Calculated properties

When B on Al's site next to Y on Al's site in wurtzite AlN [P63mc] (charge -1, spin 1/2, about Cs symmetry, nucleus: Al with 4 N at 1.88 to 1.92 Å and 1 B at 2.39 Å, 2.39 Å from the atom with the most spin, mean of 2 alike) is calculated with PBEsol on HSE06 geometries (remark: the isotropic part lacks core polarization), the isotropic ²⁷Al HFCC is 1.28 MHz and the axial part b of the aluminum-27 hyperfine interaction (A∥ = A_iso + 2b) is 7.10 MHz.

We ran PBEsol on HSE06 geometries on Al on Zr's site next to C on O's site in monoclinic ZrO2 [P21/c] (charge 0, spin 1/2, on the O site with 3 Zr at a mean 2.09 Å, about C1 symmetry, nucleus: Al with 3 O at 1.78 to 1.89 Å and 1 C at 1.95 Å, part of the defect, 1.95 Å from the atom with the most spin) (remark: this charge is never the stable one; the isotropic part lacks core polarization) and found that its isotropic ²⁷Al HFCC is -28.9 MHz and its axial part b of the aluminum-27 hyperfine interaction (A∥ = A_iso + 2b) is 1.71 MHz.

When Zn_Al-V_Al in sapphire (alumina) (charge -2, spin 1, about C1 symmetry, nucleus: Al with 6 O at 1.83 to 1.96 Å, 4.66 Å from the atom with the most spin) is calculated with DD-PBE0 on HSE06 geometries (remark: the isotropic part lacks core polarization), the isotropic ²⁷Al HFCC is -10.6 MHz and the axial part b of the aluminum-27 hyperfine interaction (A∥ = A_iso + 2b) is 0.68 MHz.

We ran r²SCAN on HSE06 geometries on Al_Zr-F_O in ordered Hf0.5Zr0.5O2 [Pc] (polar orthorhombic phase, Hf and Zr in alternate (001) planes, charge +1, spin 1/2, on the O site with 2 Hf and 1 Zr at a mean 2.11 Å, about C1 symmetry, nucleus: Al with 5 O at 1.87 to 1.97 Å, part of the defect, 1.89 Å from the atom with the most spin) (remark: a lower, rearranged state exists; the isotropic part lacks core polarization) and found that its isotropic ²⁷Al HFCC is -30.9 MHz and its axial part b of the aluminum-27 hyperfine interaction (A∥ = A_iso + 2b) is 0.70 MHz.

When Al_In-Mo_In in bixbyite indium oxide (charge +1, spin 1, on the In site with 6 O at a mean 2.18 Å and the In site with 6 O at a mean 2.19 Å, about C1 symmetry, nucleus: Al with 6 O at 1.94 to 2.15 Å, part of the defect, 3.3 Å from the atom with the most spin) is calculated with r²SCAN on HSE06 geometries (remark: the isotropic part lacks core polarization), the isotropic ²⁷Al HFCC is 13.4 MHz and the axial part b of the aluminum-27 hyperfine interaction (A∥ = A_iso + 2b) is 0.81 MHz.

When Al_Ti-V_O in antiferrodistortive strontium titanate (charge +2, spin 1/2, on the O site with 4 Sr and 2 Ti at a mean 2.49 Å, about C1 symmetry, nucleus: Al with 5 O at 1.78 to 1.85 Å, part of the defect, 1.84 Å from the atom with the most spin) is calculated with PBEsol on HSE06 geometries (remark: some of the distortion may be the host's own; the isotropic part lacks core polarization), the isotropic ²⁷Al HFCC is -23.6 MHz and the axial part b of the aluminum-27 hyperfine interaction (A∥ = A_iso + 2b) is -0.87 MHz.

When Al_Ge-Y_Ge in α-quartz germanium dioxide [P3121] (charge -1, spin 1/2, about C1 symmetry, nucleus: Al with 4 O at 1.72 to 1.81 Å, part of the defect, 1.81 Å from the atom with the most spin) is calculated with r²SCAN on HSE06 geometries (remark: the isotropic part lacks core polarization), the isotropic ²⁷Al HFCC is -29.9 MHz and the axial part b of the aluminum-27 hyperfine interaction (A∥ = A_iso + 2b) is 1.06 MHz.

When Al on Si's site next to a vacancy of O in HfSiO4 [I41/amd] (charge 0, spin 1/2, about Cs symmetry, nucleus: Al with 3 O at 1.72 Å, part of the defect and with the most spin) is calculated with DFT-HSE06 (remark: the isotropic part lacks core polarization), the isotropic ²⁷Al HFCC is 320 MHz and the axial part b of the aluminum-27 hyperfine interaction (A∥ = A_iso + 2b) is 26.7 MHz.